Simulation summary

an O vacancy in amorphous InGaZnO4 (cooled at 3 K/ps) (168-atom sample no. 3) was studied in HSE06 + transition-state theory with r2SCAN prefactors (remark: a learned potential made the glass; not checked against measurements), where its log10 of the defect's diffusivity in cm²/s (at 100 °C, Fermi level at the conduction band minimum, with trapping at charge 0) equals -18.9, its log10 of the defect's diffusivity in cm²/s (at 200 °C, Fermi level at the conduction band minimum, with trapping at charge 0) equals -15.1, its log10 of the defect's diffusivity in cm²/s (at 300 °C, Fermi level at the conduction band minimum, with trapping at charge 0) equals -12.7 and its log10 of the defect's diffusivity in cm²/s (at 400 °C, Fermi level at the conduction band minimum, with trapping at charge 0) equals -11.0.
interstitial hydrogen in amorphous gallium zinc oxide (Ga:Zn = 1:1) (independent structural model 5 with 162 atoms) was studied in DD-PBE0 + transition-state theory with r2SCAN prefactors (remark: a learned potential made the glass; the activation energy is too high, to judge by measurements), where its log10 of the defect's diffusivity in cm²/s (charge +1, at 100 °C) equals -15.7, its log10 of the defect's diffusivity in cm²/s (charge +1, at 200 °C) equals -12.9, its log10 of the defect's diffusivity in cm²/s (charge +1, at 300 °C) equals -11.0 and its log10 of the defect's diffusivity in cm²/s (charge +1, at 400 °C) equals -9.7.